Task: estimate the vdW-DF-C09 result for rhombohedral CdSbP (space group #160).
Answer: theoretical bandgap 0.00 eV

Q: What does r2SCAN+rVV10 give for tetragonal Cu6AgAuZn4 (space group #139)?
A: The theoretical bandgap is 0.00 eV.

Q: What does DFT (r2SCAN) give for tetragonal InAlSe2 (space group #122)?
A: The theoretical bandgap is 1.70 eV.

Q: What does hybrid DFT (HSE06) give for monoclinic Ta2NbRe4 (space group #12)?
A: The theoretical bandgap is 0.00 eV.

Q: What does GW (G0W0@r2SCAN) give for hexagonal aluminum monoselenide (space group #186) (on the lattice of GaSe)?
A: The theoretical bandgap is 1.97 eV.

Q: What does DD-r2SCANH give for trigonal sodium hexafluorohafnate (space group #162)?
A: The theoretical bandgap is 13.49 eV.

Q: What does r2SCAN+D3(BJ) give for PSeCl (space group P21/m) (on the lattice of AsSeCl)?
A: The theoretical bandgap is 0.66 eV.

Q: What does DFT (r2SCAN) give for Ag2HgSiSe2Te2 (space group Pm) (-1.2% uniaxial strain along [001]) (remark: doubtful: the gap is so narrow that the bands may be crossed or inverted)?
A: The theoretical bandgap is 0.12 eV.